First-principles data

orthorhombic Fe<sub>2</sub>SrAs<sub>2</sub> in No. 69 was studied in PBE, where its density equals 6.12 g cm⁻³, its decomposition energy (negative if stable) equals -38 meV per atom, its cohesive energy equals 4.03 eV per atom and its electronic density of states at the Fermi level N(E<sub>F</sub>) equals 0.18 per eV per atom. Experiment gives Fe2SrAs2 (ThCr2Si2 type, I4/mmm) a density of 6.098 g/cm³ (single crystal, 250 K, single-crystal x-ray diffraction).

Within HSE06+D3, LiCuO2 in C2/m is found to have a V/N of 8.8 A^3/atom.

Within r2SCAN, Cu<sub>4</sub>Ti<sub>3</sub>Si<sub>4</sub> in No. 71 is found to have a formation energy from the elements of -0.46 eV per atom.

UCd<sub>2</sub>F<sub>8</sub> in No. 121 was studied in r²SCAN+U, where its density equals 6.30 g cm⁻³.

Ca<sub>2</sub>H<sub>13</sub>B<sub>3</sub> in No. 1 was studied in HSE06, where its theoretical minimum direct band gap equals 5.42 eV.

Within r2SCAN, LuSeF in P4/nmm is found to have a density of 8.95 g cm⁻³, a decomposition energy (negative if stable) of 72 meV per atom and a cohesive energy of 5.60 eV per atom.

Pd<sub>2</sub>Ni<sub>3</sub>SrSb<sub>3</sub> in No. 63 was studied in r2SCAN, where its V/N equals 19.1 A^3/atom.

BaP<sub>3</sub> in No. 12 was studied in Slack's formula on r²SCAN+rVV10's elastic constants, where its Slack-model lattice thermal conductivity κ<sub>L</sub> at 300 K equals 4.7 W/(m·K).

Within r²SCAN+U, VKCl<sub>2</sub>F<sub>2</sub> in No. 127 is found to have a magnetic moment per atom of 0.00 μB per atom.

NaPS<sub>3</sub> in No. 4 was studied in r2SCAN, where its formation energy from the elements equals -0.69 eV per atom.

DyAl(BO3)2 in C2 was studied in r²SCAN+rVV10, where its density equals 4.98 g cm⁻³ and its decomposition energy (negative if stable) equals 132 meV per atom.

Within r²SCAN+rVV10, FeTaO4 in P-421m is found to have a magnetic moment per atom of 0.00 μB per atom.

NbFeI<sub>6</sub> in No. 8 was studied in r²SCAN+U (remark: the magnetic order is undecided), where its largest atom-resolved magnetic moment equals 3.63 Bohr magnetons, its magnetisation μ<sub>0M</sub> equals 0.00 T and its energetic preference for ferromagnetism over the lowest-lying alternative ordering equals -1 meV per magnetic atom.

Pd<sub>3</sub>Gd in No. 221 was studied in PBE, where its shear modulus of elasticity equals 52 GPa and its Young's modulus equals 137 GPa.

Within r²SCAN+rVV10, YPtAs-type BaPtAs in P63/mmc is found to have a magnetic moment per atom of 0.00 μB per atom.

Within r2SCAN, CuPt<sub>6</sub>Ni in No. 225 is found to have a magnetic moment per atom of 0.18 μB per atom.